First-principles data

With r²SCAN+rVV10, we obtain for Hg2TeBr3 (P21/c) an elastic constant (C46) of 1.4 GPa.